Computed values

LiYTe₂ in R-3m by HSE → computed lowest direct bandgap 2.921 eV, reciprocal of the direction-averaged inverse hole effective mass 0.509 m_e
Pb2Fe2OS2F2 in I4/mmm, at 6 GPa by GGA-PBEsol → computed energy gap 0.00 eV
RbSrCO₃F in P-6m2, +2% (10-10) biaxial strain, out-of-plane dimension fixed by GGA-PBEsol (remark: without LO-TO splitting) → maximum zone-center phonon frequency (no LO-TO splitting) 1428 cm⁻¹
La₆Cu₃Ni in Amm2, -0.5% [010] uniaxial strain by PET-OMAD-S (machine-learned potential) (remark: without LO-TO splitting) → maximum zone-center phonon frequency (no LO-TO splitting) 127 cm⁻¹
Au₃Al in P4/mmm by vdW-DF-cx → computed energy gap 0.00 eV
HfSn₂Te₆ in R-3, under 2 GPa by r2SCAN+D3(BJ) → lattice parameter a 7.143 Å, cell length c 18.50 Å, calculated density 7.200 g/cm3, ⟨d_NN⟩ 2.884 Å, average Te-site bond length (3 nearest neighbors) 2.925 Å
BaAg2Sn in R-3m by GGA-PBEsol → Debye temperature Θ_D from the average sound velocity 189.8 K
AuCu₅Al₂ in I4/mmm by PBEsol+D3(BJ) → average volume per atom 12.3 A^3/atom
CoAgTe₄ in P2/m by SevenNet-l3i5 (machine-learned potential) → average volume per atom 25.6 A^3/atom
Ba₂SrB₂O₆ in R-3m by GGA-PBEsol (remark: doubtful) → reciprocal of the direction-averaged inverse hole effective mass 1.656 m_e
Ti₃Mo₂Zn in Cmmm by MACE-MPA-0 (machine-learned potential) (remark: without LO-TO splitting) → maximum zone-center phonon frequency (no LO-TO splitting) 216 cm⁻¹
Ti2AgCu in P4mm by GGA-PBEsol → frequency of the lowest Γ-point optical mode (negative values denote imaginary frequencies) 153.9 cm⁻¹, phonon-limited basal-plane resistivity at 300 K 16.01 micro-ohm cm, phonon-limited resistivity along the c axis at 300 K 23.95 micro-ohm cm, electron-phonon coupling constant λ 0.261, electronic MFP λ_e (T = 300 K) 7.150 nm